amorphous SiC:H with a hydrogen content of 42 at.% (simulation cell Si40C44H60), reaction Si-H + H2S → Si-SH + H2 of one molecule with one Si-H bond, one 1.49 Å bond chosen for a low-energy final state, first coordination shell 1 H + 3 C around the attacked Si and 1 Si around the leaving H / transition-state theory on r2SCAN+rVV10 (remark: not checked against measurements; the glass is a bond-switching model; no tunnelling or back reaction) / common logarithm of the preexponential factor A in s⁻¹ (T = 25 °C, zero-point contribution included) 14.6 / base-10 logarithm of the unimolecular rate constant in s⁻¹ for reaction of the pre-reactive complex at 400 °C 3.7 / reaction rate per bond at 400 °C in equilibrium with a gas reservoir at 1 bar (log10 of the value in s⁻¹) -9.9 / common logarithm of the preexponential factor A in s⁻¹ (T = 400 °C, zero-point contribution included) 13.6 / base-10 logarithm of the unimolecular rate constant in s⁻¹ for reaction of the pre-reactive complex at 900 °C 7.6 / reaction rate per bond at 900 °C in equilibrium with a gas reservoir at 1 bar (log10 of the value in s⁻¹) -3.4
As2Se3 glass, reaction Se-Se + HF → Se-F + H-Se of one molecule with one Se-Se bond, at one 2.35 Å bond picked for a low transition state, for a low product and as typical, with the attacked Se bonded to 1 Se and 1 As, and the leaving Se to 1 Se and 1 As at an angle of 101° to the bond / transition-state theory on r2SCAN+rVV10 (remark: not checked against measurements; a learned potential made the glass; other bonds change too; the highest of 2 saddles; the attacked bond doesn't fully break; no tunnelling or back reaction) / common logarithm of the preexponential factor A in s⁻¹ (T = 25 °C, zero-point contribution included) 13.6 / base-10 logarithm of the unimolecular rate constant in s⁻¹ for reaction of the pre-reactive complex at 400 °C -1.7 / reaction rate per bond at 400 °C in equilibrium with a gas reservoir at 1 bar (log10 of the value in s⁻¹) -6.0 / common logarithm of the preexponential factor A in s⁻¹ (T = 400 °C, zero-point contribution included) 12.9 / base-10 logarithm of the unimolecular rate constant in s⁻¹ for reaction of the pre-reactive complex at 900 °C 4.3 / reaction rate per bond at 900 °C in equilibrium with a gas reservoir at 1 bar (log10 of the value in s⁻¹) -0.7